Simulation summary

Task: estimate the WC result for V2BiYO8 in I-4m2 (remark: doubtful: it includes the strain energy of another functional's geometry).
Answer: ΔE_mix vs. I41/amd YVO4 and I41/amd BiVO4 7.246 meV per atom